Simulation summary

compound & space group & system & theory & remark & result \\
\hline
w-aluminum nitride & - & Si$_\text{Al}$–V$_\text{N}$ pair, spin state with total moment 1 μB for defect charge -1 and 0 μB for defect charge -2, metastable form of the defect at charge -1 & DFT (r2SCAN) & one charge is never the lowest (negative U); such barriers missed their lab check, and real ones can be far lower & classical capture barrier from the configuration-coordinate curves (electron capture at charge -1) 0.00 eV; Marcus capture barrier (electron capture at charge -1) 0.00 eV; Marcus capture barrier (hole capture at charge -2) 2.31 eV \\
monoclinic hafnium oxide & P2$_1$/c & La$_\text{Hf}$–Cu$_\text{i}$ pair, M$_{tot}$ = 1 μ_B at q = -1, M$_{tot}$ = 0 μ_B at q = -2 & hybrid DFT (HSE06) & one charge is never the lowest (negative U); such barriers missed their lab check, and real ones can be far lower & classical capture barrier from the configuration-coordinate curves (electron capture at charge -1) 0.00 eV; Marcus capture barrier (electron capture at charge -1) 0.00 eV \\
sinoite (disilicon dinitride oxide) & - & B$_\text{Si}$, M$_{tot}$ = 2 μ_B at q = +1, M$_{tot}$ = 1 μ_B at q = 0 & HISS & such barriers missed their lab check, and real ones can be far lower & classical capture barrier from the configuration-coordinate curves (hole capture at charge 0) 0.04 eV; Marcus capture barrier (hole capture at charge 0) 0.04 eV \\
monoclinic gallium oxide & - & P$_\text{O}$, O site with Ga coordination number 4 and average bond distance 2.01 Å, supercell moment 0 μB for charge +5, 1 μB for charge +4 & DFT (r2SCAN) & it has rearranged away from the named sites; the same atoms are lower as another defect; one charge is never the lowest (negative U); an unsure charge correction; the host also self-traps holes; such barriers missed their lab check, and real ones can be far lower & classical capture barrier from the configuration-coordinate curves (hole capture at charge +4) 0.01 eV \\
sapphire (alumina) & - & Si$_\text{Al}$, spin state with total moment 1 μB for defect charge 0 and 0 μB for defect charge -1, metastable form of the defect at charge 0 & HISS & it has rearranged away from the named sites; one charge is never the lowest (negative U); such barriers missed their lab check, and real ones can be far lower & classical capture barrier from the configuration-coordinate curves (electron capture at charge 0) 0.06 eV; Marcus capture barrier (electron capture at charge 0) 0.07 eV; Marcus capture barrier (hole capture at charge -1) 2.12 eV \\
diamond cubic silicon & - & Al$_\text{Si}$–B$_\text{Si}$ pair, M$_{tot}$ = 1 μ_B at q = -1, M$_{tot}$ = 0 μ_B at q = -2 & HISS & the pair isn't bound at some charges; from an extrapolated curve; such barriers missed their lab check, and real ones can be far lower & classical capture barrier from the configuration-coordinate curves (hole capture at charge -2) 0.51 eV \\
rhombohedral lanthanum aluminate & - & Mn$_\text{Al}$, M$_{tot}$ = 4 μ_B at q = 0, M$_{tot}$ = 5 μ_B at q = -1 & DD-r2SCAN & such barriers missed their lab check, and real ones can be far lower & classical capture barrier from the configuration-coordinate curves (electron capture at charge 0) 0.10 eV; Marcus capture barrier (electron capture at charge 0) 0.12 eV; Marcus capture barrier (hole capture at charge -1) 0.95 eV \\
IGZO & P2/m & Sn$_\text{Ga}$–V$_\text{Ga}$ pair, no cation disorder, net spin moment per supercell 2 μB in charge state 0 and 1 μB in charge state -1 & DFT (r2SCAN) & one charge is never the lowest (negative U); the spin is unsure; such barriers missed their lab check, and real ones can be far lower & classical capture barrier from the configuration-coordinate curves (electron capture at charge 0) 0.61 eV; Marcus capture barrier (electron capture at charge 0) 0.76 eV; classical capture barrier from the configuration-coordinate curves (hole capture at charge -1) 0.00 eV; Marcus capture barrier (hole capture at charge -1) 0.00 eV \\
hexagonal gallium nitride & - & H$_\text{i}$–N$_\text{i}$ pair, M$_{tot}$ = 1 μ_B at q = +1, M$_{tot}$ = 0 μ_B at q = 0 & DFT (r2SCAN) & such barriers missed their lab check, and real ones can be far lower & classical capture barrier from the configuration-coordinate curves (electron capture at charge +1) 0.07 eV; Marcus capture barrier (electron capture at charge +1) 0.03 eV; Marcus capture barrier (hole capture at charge 0) 0.05 eV \\
CaF2 & Fm-3m & vacancy of Ca, net spin 1 μB at charge +1 and 0 μB at charge 0 & HISS & one vibration describes it poorly; such barriers missed their lab check, and real ones can be far lower & classical capture barrier from the configuration-coordinate curves (electron capture at charge +1) 1.98 eV \\
α-quartz SiO2 & P3221 & C on Si's site next to a vacancy of O, net spin 0 μB at charge +2 and 1 μB at charge +1, in a metastable form at charge +1 & HISS & one charge is never the lowest (negative U); an unsure charge correction; such barriers missed their lab check, and real ones can be far lower & classical capture barrier from the configuration-coordinate curves (hole capture at charge +1) 0.62 eV; Marcus capture barrier (hole capture at charge +1) 0.71 eV \\
wurtzite zinc oxide & - & Os$_\text{Zn}$, M$_{tot}$ = 1 μ_B at q = +3, M$_{tot}$ = 0 μ_B at q = +2 & HISS & from an extrapolated curve; such barriers missed their lab check, and real ones can be far lower & classical capture barrier from the configuration-coordinate curves (hole capture at charge +2) 0.04 eV \\
cubic Y2O3 & Ia-3 & Ca on Y's site, on the Y site with 6 O neighbours at a mean 2.28 Å, net spin 1 μB at charge 0 and 0 μB at charge -1 & hybrid DFT (HSE06) & the same atoms are lower as another defect; the host also self-traps holes; from an extrapolated curve; such barriers missed their lab check, and real ones can be far lower & classical capture barrier from the configuration-coordinate curves (hole capture at charge -1) 0.04 eV; Marcus capture barrier (hole capture at charge -1) 0.06 eV \\
β-silicon nitride & P6$_3$/m & P$_\text{Si}$–V$_\text{N}$ pair, N site with Si coordination number 3 and average bond distance 1.74 Å, supercell moment 1 μB for charge -1, 0 μB for charge -2 & hybrid DFT (HSE06) & one charge is never the lowest (negative U); the carrier changes its orbital on the way; such barriers missed their lab check, and real ones can be far lower & classical capture barrier from the configuration-coordinate curves (electron capture at charge -1) 0.03 eV; Marcus capture barrier (electron capture at charge -1) 0.01 eV \\
tetragonal rutile tin dioxide & - & vanadium substitutional on tin, M$_{tot}$ = 1 μ_B at q = 0, M$_{tot}$ = 2 μ_B at q = -1 & DFT (r2SCAN) & one charge would lose its carrier to a band; such barriers missed their lab check, and real ones can be far lower & classical capture barrier from the configuration-coordinate curves (electron capture at charge 0) 0.55 eV; classical capture barrier from the configuration-coordinate curves (hole capture at charge -1) 0.82 eV \\
rutile TiO2 & P42/mnm & Fe on Ti's site, net spin 4 μB at charge 0 and 5 μB at charge -1 & DFT (r2SCAN) & the carrier changes its orbital on the way; depends on the cell's size; the host also self-traps holes; from an extrapolated curve; such barriers missed their lab check, and real ones can be far lower & classical capture barrier from the configuration-coordinate curves (hole capture at charge -1) 0.04 eV \\
zinc-blende CdTe & F-43m & Cr on Cd's site, net spin 4 μB at charge 0 and 5 μB at charge -1 & HISS & the carrier changes its orbital on the way; such barriers missed their lab check, and real ones can be far lower & classical capture barrier from the configuration-coordinate curves (electron capture at charge 0) 0.02 eV; Marcus capture barrier (electron capture at charge 0) 0.02 eV \\
4H-silicon carbide & P6$_3$mc & C$_\text{i}$–C$_\text{i}$ pair, M$_{tot}$ = 1 μ_B at q = +1, M$_{tot}$ = 0 μ_B at q = 0 & HISS & from an extrapolated curve; such barriers missed their lab check, and real ones can be far lower & classical capture barrier from the configuration-coordinate curves (hole capture at charge 0) 0.07 eV \\
baddeleyite (zirconia) & - & Pt$_\text{Zr}$, M$_{tot}$ = 0 μ_B at q = 0, M$_{tot}$ = 1 μ_B at q = -1 & hybrid DFT (HSE06) & one charge is never the lowest (negative U); the host also self-traps holes; such barriers missed their lab check, and real ones can be far lower & classical capture barrier from the configuration-coordinate curves (hole capture at charge -1) 0.67 eV; Marcus capture barrier (hole capture at charge -1) 0.62 eV \\
HZO & Pc & La$_\text{Zr}$–V$_\text{O}$ pair, O site, 1 Hf + 2 Zr neighbours at a mean 2.11 Å, net moment 1 μB at charge +2 and 0 μB at charge +1 & HISS & the host also self-traps holes; from an extrapolated curve; such barriers missed their lab check, and real ones can be far lower & classical capture barrier from the configuration-coordinate curves (hole capture at charge +1) 0.05 eV; Marcus capture barrier (hole capture at charge +1) 0.05 eV \\
HfSiO4 & I41/amd & Fe on Hf's site, net spin 5 μB at charge -1 and 4 μB at charge -2 & DFT (r2SCAN) & such barriers missed their lab check, and real ones can be far lower & classical capture barrier from the configuration-coordinate curves (electron capture at charge -1) 0.83 eV; Marcus capture barrier (electron capture at charge -1) 0.76 eV; Marcus capture barrier (hole capture at charge -2) 2.42 eV \\
hexagonal lanthanum oxide & - & C$_\text{O}$, spin state with total moment 1 μB for defect charge +5 and 0 μB for defect charge +4, metastable form of the defect at charge +4 & DD-r2SCAN & one charge is never the lowest (negative U); an unsure charge correction; the host also self-traps holes; from an extrapolated curve; such barriers missed their lab check, and real ones can be far lower & classical capture barrier from the configuration-coordinate curves (hole capture at charge +4) 0.26 eV \\
tetragonal SrTiO3 & I4/mcm & Cu on Ti's site, net spin 1 μB at charge +2 and 0 μB at charge +1 & DD-r2SCAN & a lower electronic state was found; depends on the cell's size; may include a distortion of the host itself; such barriers missed their lab check, and real ones can be far lower & classical capture barrier from the configuration-coordinate curves (electron capture at charge +2) 0.46 eV \\
diamond-cubic germanium & - & S$_\text{Ge}$–V$_\text{Ge}$ pair, M$_{tot}$ = 0 μ_B at q = 0, M$_{tot}$ = 1 μ_B at q = -1 & hybrid DFT (HSE06) & the spin is unsure; depends on the cell's size; from an extrapolated curve; such barriers missed their lab check, and real ones can be far lower & classical capture barrier from the configuration-coordinate curves (electron capture at charge 0) 0.40 eV \\